Simulation summary

formula, case, functional, remark, Zn 1s BE shift (initial state only) vs. mean Zn BE of the defect-free film [eV], "initial-state contribution to the Zn 1s binding energy shift, referenced to the same atom with no defect present [eV]"
low-density a-InGaZnO4 (ρ = 5.53 g/cm³), "Zn atom (bonded to 3 O; to 4 O without the defect; 2.74 Å from the defect) at interstitial H (charge -1; as a hydroxyl; nearest metals Ga at 2.4 Å, Ga at 2.5 Å, Zn at 2.5 Å, Zn at 2.7 Å and In at 2.9 Å)", DFT (r2SCAN), "not checked against measurements; a learned potential made the glass; metals trap two of the electrons, and in HSE06 such forms are almost never as stable as charge +1; includes a lasting rearrangement of the glass; without the cell's charged background, about 0.2 eV higher per unit of positive charge; with the core hole its sign may differ", 0.54, 1.11